First-principles data

At the LAK on r2SCAN geometries level, an O atom (bonded to 1 Ga and 2 Zn at 1.85 to 1.97 Å) in amorphous In-Ga-Zn oxide (In:Ga:Zn = 1:3:6) (defect-free, quenched sample 8) (remark: such values missed their lab check; a learned potential made the glass) shows a C_Q(¹⁷O) of 5.01 MHz.